First-principles data

Within r2SCAN+rVV10, the reaction Si-H + H2 → Si-H + H2 of one molecule with one Si-H bond in amorphous H₁₂Si₁₀₈ (a-Si:H, 10 at.% H) (at one representative 1.5 Å bond, attacked Si with bond lengths Si–H 1.50 Å and Si–Si 2.33, 2.35 and 2.48 Å, leaving H bonded to 1 Si) (remark: a learned potential made the glass; other bonds change too; some cells of the glass have a lower form) is found to have a zero-point energy (ZPE) contribution to the transition state energy, referenced to the isolated molecule and the empty glass of 0.04 eV. Within r2SCAN+rVV10, the reaction SiH4(g) → SiH3* + H* (dissociative adsorption) at the two atoms of one dimer (bare Ge and bare Ge) on Cl/Ge(001)-(2×1), Cl-covered everywhere but the reaction site (in-plane supercell area 2.56 nm²) is found to have a ZPE contribution to the saddle-point energy relative to the separated reactants of -0.01 eV and a zero-point correction to ΔE_rxn, from the separated reactants to the product of 0.05 eV. Within r2SCAN+rVV10, the reaction Zr-O + H2 → Zr-H + H-O of one molecule with one Zr-O bond in amorphous-phase ZrO₂ (one representative bond, d(Zr–O) = 2.02 Å, forming ∠Zr–O–Zr = 107° and 145°, attacked Zr bound to 7 O, leaving O to 3 Zr) (remark: a learned potential made the glass; other bonds change too; the attacked bond doesn't fully break) is found to have a zero-point energy (ZPE) contribution to the transition state energy, referenced to the isolated molecule and the empty glass of 0.20 eV and a ZPE correction to ΔE_rxn (relative to the separated gas molecule and glass) of 0.23 eV. Within r2SCAN+rVV10, the reaction Si-O + NH3 → Si-NH2 + H-O of one molecule with one Si-O bond in amorphous Si4O5N2 (at one 1.61 Å bond picked as typical, with the attacked Si bonded to 3 O and 1 N, and the leaving O to 2 Si at an angle of 131° to the bond) (remark: a learned potential made the glass; the attacked bond doesn't fully break) is found to have a zero-point energy (ZPE) contribution to the transition state energy, referenced to the isolated molecule and the empty glass of 0.06 eV and a ZPE correction to ΔE_rxn (relative to the separated gas molecule and glass) of 0.14 eV. Within r2SCAN+rVV10, the reaction Zr-O + H2O → Zr-OH + H-O of one molecule with one Zr-O bond in amorphous-phase Zr₂Al₂O₇ (single 2.18 Å bond picked for low TS energy, attacked Zr 6-fold coordinated by O, leaving O 3-fold coordinated by Zr with its other bonds at 104° and 133° to this one) (remark: a learned potential made the glass; other bonds change too; rough, as the saddle's unstable mode wasn't resolved; the attacked bond doesn't fully break; a higher saddle may lie on the way) is found to have a zero-point energy (ZPE) contribution to the transition state energy, referenced to the isolated molecule and the empty glass of 0.05 eV. The reaction B-N + H2O → B-OH + H-N of one molecule with one B-N bond in H-containing amorphous SiBCN (8 at.% H, simulated as Si₂₈B₂₄N₅₄C₈H₁₀) (one site selected for a low TS, d(B–N) = 1.46 Å, neighbors: 2 N + 1 C (attacked B), 1 B + 2 Si (leaving N), angles to the bond at N = 109°, 114°) was studied in r2SCAN+rVV10 (remark: the glass is a bond-switching model; this glass's gap and easiest reactions may be those of defects; the attacked bond doesn't fully break), where its zero-point energy (ZPE) contribution to the transition state energy, referenced to the isolated molecule and the empty glass equals -0.01 eV and its ZPE correction to ΔE_rxn (relative to the separated gas molecule and glass) equals 0.12 eV. Within r2SCAN+rVV10, the reaction C4H12NOSi* + H2O → C4H13NOSi + OH* at a full inhibitor layer of bis(dimethylamino)dimethylsilane (bound by SiMe2(NMe2)2 + H* → SiC4H12N* + C2H7N; 1.4 per nm²) on Cu2O(100) with 5.6 bridging OH per nm² (a model of copper's native oxide) (1.43 nm² cell) (remark: the saddle may be that of another motion) is found to have a ZPE correction to ETS (reference: separated reactants) of 0.05 eV. Within r2SCAN+rVV10, the reaction Si-O + HBr → Si-Br + H-O of one molecule with one Si-O bond in amorphous-phase SiO₂ (attack at the Si of one SiO4 unit, 1.62 Å bond taken as typical, leaving O shared by 2 Si with a bridging angle of 128°) (remark: a learned potential made the glass; rough, as the saddle's unstable mode wasn't resolved) is found to have a zero-point energy (ZPE) contribution to the transition state energy, referenced to the isolated molecule and the empty glass of 0.09 eV. The reaction Si-O + HF → Si-F + H-O of one molecule with one Si-O bond in amorphous SiOCN with 11% H (modelled as Si40O40N18C10H14) (at one 1.63 Å bond picked as typical, with the attacked Si bonded to 2 O, 1 N and 1 C, and the leaving O to 2 Si at an angle of 126° to the bond) was studied in r2SCAN+rVV10 (remark: the glass is a bond-switching model; the attacked bond doesn't fully break), where its zero-point energy (ZPE) contribution to the transition state energy, referenced to the isolated molecule and the empty glass equals 0.00 eV and its ZPE correction to ΔE_rxn (relative to the separated gas molecule and glass) equals 0.12 eV. The reaction Si-Si + HF → Si-F + H-Si of one molecule with one Si-Si bond in a-SiO_x with x = 1.75 (simulation cell: Si₄₀O₇₀) (at one 2.35 Å bond picked for a low product, with the attacked Si bonded to 3 O and 1 Si, and the leaving Si to 3 O and 1 Si at angles of 106°, 111° and 113° to the bond) was studied in r2SCAN+rVV10 (remark: the glass is a bond-switching model; other bonds change too), where its zero-point energy (ZPE) contribution to the transition state energy, referenced to the isolated molecule and the empty glass equals -0.03 eV. Within r2SCAN+rVV10, the reaction Si-CH3 + H2 → Si-H + CH4 of one molecule with one Si-CH3 bond in porous carbon-doped oxide (SiCOH) with a methyl-to-silicon ratio of 2:3 (Si₂₇C₁₈O₄₅H₅₄ supercell) (at one 1.84 Å Si–C linkage selected for a low-energy saddle point, target Si bonded to 3 O and 1 C, leaving C to 3 H and 1 Si, with Si–C–X angles of 109°, 111° and 112°) (remark: the glass is a bond-switching model; other bonds change too) is found to have a zero-point energy (ZPE) contribution to the transition state energy, referenced to the isolated molecule and the empty glass of 0.14 eV. The reaction Si-O + NH3 → Si-NH2 + H-O of one molecule with one Si-O bond in amorphous Si2N2O (at one 1.61 Å bond picked as typical, with the attacked Si bonded to 1 O and 3 N, and the leaving O to 2 Si at an angle of 163° to the bond) was studied in r2SCAN+rVV10 (remark: a learned potential made the glass; the highest of 2 saddles; a higher saddle may lie on the way), where its zero-point energy (ZPE) contribution to the transition state energy, referenced to the isolated molecule and the empty glass equals 0.04 eV. Within r2SCAN+rVV10, the reaction Si-N + H2O → Si-OH + H-N of one molecule with one Si-N bond in a-SiCN:H (21 at.% H, Si₄₆N₃₂C₂₆H₂₈) (one representative bond, length 1.79 Å, reacting Si center with 3 N and 1 C neighbors, departing N with 3 Si at 116° and 120° relative to the bond) (remark: the glass is a bond-switching model; this glass's gap and easiest reactions may be those of defects; the attacked bond doesn't fully break; a higher saddle may lie on the way) is found to have a zero-point energy (ZPE) contribution to the transition state energy, referenced to the isolated molecule and the empty glass of 0.00 eV. Within r2SCAN+rVV10, the reaction MoOF3* + H2 → MoHOF2* + HF on amorphous TiO₂ with 4.1 OH per nm², carrying the product of O-H* + MoOF₄ → O-MoOF₃* + HF (in-plane cell area 1.46 nm²) (remark: one patch of a glass that a learned potential made) is found to have a ZPE correction to ETS (reference: separated reactants) of 0.11 eV. Within r2SCAN+rVV10, the reaction Si-O + H2 → Si-H + H-O of one molecule with one Si-O bond in amorphous-phase HfSiO₄ (at a representative 1.65 Å Si–O bond, with the attacked Si coordinated by 4 O, and the leaving O by 1 Si and 2 Hf at 95° and 127° to that bond) (remark: a learned potential made the glass; other bonds change too; a higher saddle may lie on the way) is found to have a zero-point energy (ZPE) contribution to the transition state energy, referenced to the isolated molecule and the empty glass of 0.15 eV. The reaction Ga-O + H2 → Ga-H + H-O of one molecule with one Ga-O bond in amorphous InGaZnO4 (at one 2.01 Å bond picked as typical, with the attacked Ga bonded to 5 O, and the leaving O to 2 Ga and 2 Zn at angles of 89°, 106° and 126° to the bond) was studied in r2SCAN+rVV10 (remark: a learned potential made the glass; other bonds change too; reducing the cations instead may be far more favourable), where its zero-point energy (ZPE) contribution to the transition state energy, referenced to the isolated molecule and the empty glass equals 0.17 eV and its ZPE correction to ΔE_rxn (relative to the separated gas molecule and glass) equals 0.25 eV. Within r2SCAN+rVV10, the etch step (*N)2SiF2 + HF(g) + iPrOH(g) → (*N)SiF3 + *NH + CH3(CH(CH3)(OH))(g) (HF breaking the Si-N back bond, with iPrOH as the proton's relay; once the site has reacted with 1 HF; the site also has a dative bond to *NH2) on β-Si3N4(0001) with 6.0 NH2 and 6.0 NH per nm² (1.50 nm² cell) is found to have a vibrational zero-point correction to the saddle-point energy relative to the infinitely separated reactants of 0.12 eV and a zero-point energy correction to the reaction energy from separated reactants to separated products of 0.14 eV. The reaction Si-O + H2O → Si-OH + H-O of one molecule with one Si-O bond in organosilicate glass (SiCOH) with CH2 as a quarter of its bridges (modelled as Si32C16O48H32) (at one 1.63 Å bond picked as typical, with the attacked Si bonded to 4 O, and the leaving O to 2 Si at an angle of 144° to the bond) was studied in r2SCAN+rVV10 (remark: the glass is a bond-switching model; rough, as the saddle's unstable mode wasn't resolved), where its zero-point energy (ZPE) contribution to the transition state energy, referenced to the isolated molecule and the empty glass equals 0.08 eV. The reaction Si-O + H2O → Si-OH + H-O of one molecule with one Si-O bond in amorphous-phase Y₂Si₂O₇ (one scissile bond (1.57 Å, chosen for a low TS), attacked Si center bound to 4 O, leaving-group O to 1 Si and 1 Y at 139° to the scissile bond) was studied in r2SCAN+rVV10 (remark: a learned potential made the glass; other bonds change too; the highest of 2 saddles; rough, as the saddle's unstable mode wasn't resolved; the attacked bond doesn't fully break; includes a lasting rearrangement of the glass; a higher saddle may lie on the way), where its zero-point energy (ZPE) contribution to the transition state energy, referenced to the isolated molecule and the empty glass equals 0.09 eV. Within r2SCAN+rVV10, the reaction NH3(g) → NH2* + H* (dissociative adsorption; NH2 goes to the Si adatom and H to the Si rest atom) at an adatom and the nearest rest atom (bare Si and bare Si) on clean Si(111)-2×2 with adatoms (A_cell = 1.54 nm²) is found to have a ΔE_ZPE of the TS, referenced to infinitely separated reactants of -0.04 eV and a zero-point correction to the reaction energy (from the separated reactants to the product) of -0.01 eV. The reaction Hf-O + CH3OH → Hf-OCH3 + H-O of one molecule with one Hf-O bond in amorphous HfO2 (at one 2.4 Å bond picked for a low transition state, with the attacked Hf bonded to 6 O, and the leaving O to 4 Hf at angles of 88°, 122° and 132° to the bond) was studied in r2SCAN+rVV10 (remark: a learned potential made the glass; other bonds change too; the attacked bond doesn't fully break), where its zero-point energy (ZPE) contribution to the transition state energy, referenced to the isolated molecule and the empty glass equals 0.02 eV and its ZPE correction to ΔE_rxn (relative to the separated gas molecule and glass) equals 0.13 eV. The reaction Si-H + H2S → Si-SH + H2 of one molecule with one Si-H bond in a-SiN:H ([H] = 20 at.%, cell composition Si₄₄N₆₂H₂₆) (for one reaction site picked to give a low-energy transition state, where H bonded to 1 Si is displaced from Si bonded to 1 H and 3 N, breaking a 1.48 Å bond) was studied in r2SCAN+rVV10 (remark: the glass is a bond-switching model; other bonds change too), where its zero-point energy (ZPE) contribution to the transition state energy, referenced to the isolated molecule and the empty glass equals 0.02 eV and its change in zero-point energy on reaction, from the free gas and the empty glass to the reacted glass and the free by-product equals -0.10 eV. The reaction C3H9OSi* + H2 → C3H10OSi + H* at a full inhibitor layer of (dimethylamino)trimethylsilane (bound by SiMe3(NMe2) + H* → SiC3H9* + C2H7N; 3.9 per nm²) on amorphous Ta2O5 with 4.7 OH per nm² (1.27 nm² cell) was studied in r2SCAN+rVV10 (remark: one patch of a glass that a learned potential made; the slab has a lower form), where its ZPE correction to ETS (reference: separated reactants) equals 0.13 eV. Within r2SCAN+rVV10, the reaction Al-O + NH3 → Al-NH2 + H-O of one molecule with one Al-O bond in amorphous HfAl2O5 (at one 1.82 Å bond picked as typical, with the attacked Al bonded to 5 O, and the leaving O to 3 Al at angles of 98° and 132° to the bond) (remark: a learned potential made the glass; other bonds change too; the attacked bond doesn't fully break) is found to have a zero-point energy (ZPE) contribution to the transition state energy, referenced to the isolated molecule and the empty glass of 0.06 eV and a ZPE correction to ΔE_rxn (relative to the separated gas molecule and glass) of 0.16 eV.